With r2SCAN+SOC, we obtain for p-type conduction in HfCu2Te3 (space group #12) (remark: The undoped crystal's own electrons and holes change the coefficient by 10 μV/K or more up to 10¹⁹ per cm³ at 300 K, up to 10¹⁹ at 600 K and up to 10²⁰ at 900 K, and the second set's often at heavier doping and lower temperature too. Those values, of which some even have their sign reversed, hang on the gap, and on giving electrons and holes the same relaxation time. r2SCAN usually makes a gap too narrow. HSE06 gives these bands a gap of 0.41 eV) a thermopower S with 1e+18 carriers/cm³ at 300 K of 120 uV/K, a thermopower S with 1e+19 carriers/cm³ at 300 K of 178 uV/K, a thermopower S with 1e+20 carriers/cm³ at 300 K of 60 uV/K and a thermopower S with 1e+21 carriers/cm³ at 300 K of 29 uV/K.
Calculations on Ba3Sb2O (space group Pbam) with r2SCAN and r2SCAN+rVV10 yield a static dielectric constant κ of 16.
Calculations on free carriers (electrons) in caesium guanidinate (space group #62) with HSE06+SOC yield a thermopower S with 1e+18 carriers/cm³ at 600 K of -746 uV/K, a thermopower S with 1e+19 carriers/cm³ at 600 K of -547 uV/K, a thermopower S with 1e+20 carriers/cm³ at 600 K of -348 uV/K and a thermopower S with 1e+21 carriers/cm³ at 600 K of -145 uV/K.
With r2SCAN+U+SOC, we obtain for p-type conduction in NiCa4O6 (space group #167) (remark: The holes are so heavy that they may hop rather than move in bands, which the calculation assumes) a thermopower S with 1e+18 carriers/cm³ at 600 K of 853 uV/K, a thermopower S with 1e+19 carriers/cm³ at 600 K of 654 uV/K, a thermopower S with 1e+20 carriers/cm³ at 600 K of 456 uV/K and a thermopower S with 1e+21 carriers/cm³ at 600 K of 259 uV/K.
With r2SCAN+SOC, we obtain for p-type conduction in V2ScBiO8 (space group #164) a thermopower S with 1e+18 carriers/cm³ at 600 K of 741 uV/K, a thermopower S with 1e+19 carriers/cm³ at 600 K of 542 uV/K, a thermopower S with 1e+20 carriers/cm³ at 600 K of 345 uV/K and a thermopower S with 1e+21 carriers/cm³ at 600 K of 153 uV/K.
With r2SCAN+U+rVV10, we obtain for VB2F8 (space group #12) (remark: without LO-TO splitting) an ω_max(Γ) of 1225 1/cm.
Calculations on Yb3P6O6N8 (space group #147) (temp. 600 K) with DFT (r2SCAN) yield a median mean free path of heat carriers of 0.83 nm, a median v_g of heat-carrying phonons of 1.7 km s⁻¹ and a thermal-conductivity-weighted median phonon lifetime of 0.53 ps.
With r2SCAN+rVV10 and r2SCAN, we obtain for W7MoSe16 (space group P-6m2) (remark: signs depend on the cell's orientation) a piezoelectric stress coefficient e22 of -0.02 C/m2.